1. a-GaZnO (Ga:Zn = 1:2), Zn atom (neighbours O at 1.87, 1.94 and 1.95 Å; nearest metal Ga at 2.74 Å; 2.77 Å from the defect) at interstitial H (charge 0; as a hydroxyl; nearest metals Ga at 2.4 Å, Zn at 2.5 Å, Ga at 2.6 Å, Zn at 2.7 Å and Zn at 2.8 Å): r2SCAN (remark: not checked against measurements; a learned potential made the glass; the isotropic part lacks core polarization; this form is never the stable one in HSE06) isotropic part of the ⁶⁷Zn hyperfine interaction 72.1 MHz, ⁶⁷Zn HFC tensor principal value of least magnitude 62.8 MHz, ⁶⁷Zn hyperfine tensor eigenvalue of second-largest magnitude 68.0 MHz, largest-magnitude principal value of the ⁶⁷Zn hyperfine tensor 85.6 MHz
2. InGaZnO4 with an amorphous structure, Zn atom (neighbours O at 1.92, 1.97 and 1.98 Å; H at 1.65 and 1.75 Å; nearest metal Zn at 2.95 Å; 1.65 Å from the defect) at an O vacancy holding two H (charge +1; as two H on metals; the missing O was bonded to 3 In and 1 Zn; nearest metals Zn at 1.7 Å, In at 2.3 Å, In at 2.3 Å, In at 2.5 Å and Zn at 3.0 Å): r2SCAN (remark: a learned potential made the glass; the structure isn't a minimum in HSE06; the isotropic part lacks core polarization; this form is never the stable one in HSE06) isotropic part of the ⁶⁷Zn hyperfine interaction -65.9 MHz, ⁶⁷Zn HFC tensor principal value of least magnitude -54.0 MHz, ⁶⁷Zn hyperfine tensor eigenvalue of second-largest magnitude -59.6 MHz, largest-magnitude principal value of the ⁶⁷Zn hyperfine tensor -84.3 MHz
3. a-GaZnO (Ga:Zn = 1:5), Zn atom (neighbours O at 1.96, 1.99, 2.00 and 2.01 Å; nearest metal Zn at 2.80 Å; 3.87 Å from the defect) at an O vacancy (charge +1; the missing O was bonded to 4 Zn; nearest metals Zn at 1.5 Å, Zn at 2.0 Å, Zn at 2.0 Å, Zn at 2.9 Å and Zn at 3.5 Å): LAK on r2SCAN geometries (remark: not checked against measurements; a learned potential made the glass; the isotropic part lacks core polarization; this form is never the stable one in HSE06) isotropic part of the ⁶⁷Zn hyperfine interaction 5.1 MHz, ⁶⁷Zn HFC tensor principal value of least magnitude 4.7 MHz, ⁶⁷Zn hyperfine tensor eigenvalue of second-largest magnitude 5.2 MHz, largest-magnitude principal value of the ⁶⁷Zn hyperfine tensor 5.5 MHz
4. a-InGaZnO (In:Ga:Zn = 1:3:6), Zn atom (neighbours O at 1.94, 1.95, 1.98 and 2.18 Å; nearest metal Ga at 2.78 Å; 2.96 Å from the defect) at interstitial H (charge 0; as H on metal; nearest metals Zn at 1.8 Å, Ga at 2.8 Å, Zn at 2.9 Å, Zn at 3.0 Å and Zn at 3.2 Å): LAK on r2SCAN geometries (remark: a learned potential made the glass; the structure isn't a minimum in HSE06; the isotropic part lacks core polarization; this form is never the stable one in HSE06) isotropic part of the ⁶⁷Zn hyperfine interaction -5.4 MHz, ⁶⁷Zn HFC tensor principal value of least magnitude -5.3 MHz, ⁶⁷Zn hyperfine tensor eigenvalue of second-largest magnitude -5.4 MHz, largest-magnitude principal value of the ⁶⁷Zn hyperfine tensor -5.5 MHz
5. a-InGaZnO (In:Ga:Zn = 1:1:2), Zn atom (neighbours O at 1.90, 1.92, 2.00 and 2.06 Å; nearest metal Zn at 2.76 Å; 4.83 Å from the defect) at an O vacancy (charge +1; the missing O was bonded to 1 In, 1 Ga and 2 Zn; nearest metals In at 1.8 Å, Zn at 2.4 Å, Zn at 2.4 Å, Ga at 2.7 Å and Zn at 3.4 Å): r2SCAN (remark: not checked against measurements; a learned potential made the glass; the isotropic part lacks core polarization; this form is never the stable one in HSE06) isotropic part of the ⁶⁷Zn hyperfine interaction 6.9 MHz, ⁶⁷Zn HFC tensor principal value of least magnitude 6.3 MHz, ⁶⁷Zn hyperfine tensor eigenvalue of second-largest magnitude 6.4 MHz, largest-magnitude principal value of the ⁶⁷Zn hyperfine tensor 8.1 MHz
6. a-GaZnO (Ga:Zn = 2:1), Zn atom (neighbours O at 1.95, 1.95, 1.99 and 2.03 Å; nearest metal Ga at 2.93 Å; 2.83 Å from the defect) at interstitial H (charge 0; as H on metal; nearest metals Zn at 1.8 Å, Zn at 1.9 Å, Zn at 2.8 Å, Zn at 3.1 Å and Ga at 3.3 Å): LAK on r2SCAN geometries (remark: a learned potential made the glass; the isotropic part lacks core polarization; this form is never the stable one in HSE06) isotropic part of the ⁶⁷Zn hyperfine interaction -3.8 MHz, ⁶⁷Zn HFC tensor principal value of least magnitude -3.5 MHz, ⁶⁷Zn hyperfine tensor eigenvalue of second-largest magnitude -3.7 MHz, largest-magnitude principal value of the ⁶⁷Zn hyperfine tensor -4.1 MHz
7. a-InGaZnO (In:Ga:Zn = 1:2:1), Zn atom (neighbours O at 1.96, 1.99, 2.04 and 2.11 Å; nearest metal Ga at 2.96 Å; 4.58 Å from the defect) at an O vacancy (charge +1; the missing O was bonded to 1 In and 2 Ga; nearest metals Ga at 1.8 Å, Ga at 2.3 Å, In at 3.3 Å, In at 3.3 Å and Ga at 3.5 Å): HSE06 on r2SCAN geometries (remark: not checked against measurements; a learned potential made the glass; the isotropic part lacks core polarization; this form is never the stable one in HSE06) isotropic part of the ⁶⁷Zn hyperfine interaction 8.2 MHz, ⁶⁷Zn HFC tensor principal value of least magnitude 8.0 MHz, ⁶⁷Zn hyperfine tensor eigenvalue of second-largest magnitude 8.2 MHz, largest-magnitude principal value of the ⁶⁷Zn hyperfine tensor 8.5 MHz
8. amorphous In-Ga-Zn oxide (In:Ga:Zn = 5:1:6), Zn atom (neighbours O at 1.94, 1.96, 2.01 and 2.03 Å; H at 1.80 Å; nearest metal Zn at 2.85 Å; 1.8 Å from the defect) at interstitial H (charge 0; as H on metal; nearest metals Zn at 1.8 Å, Zn at 1.8 Å, In at 2.1 Å, Zn at 2.9 Å and In at 3.5 Å): HSE06 on r2SCAN geometries (remark: a learned potential made the glass; the structure isn't a minimum in HSE06; the isotropic part lacks core polarization; this form is never the stable one in HSE06) isotropic part of the ⁶⁷Zn hyperfine interaction -48.3 MHz, ⁶⁷Zn HFC tensor principal value of least magnitude -37.4 MHz, ⁶⁷Zn hyperfine tensor eigenvalue of second-largest magnitude -47.9 MHz, largest-magnitude principal value of the ⁶⁷Zn hyperfine tensor -59.6 MHz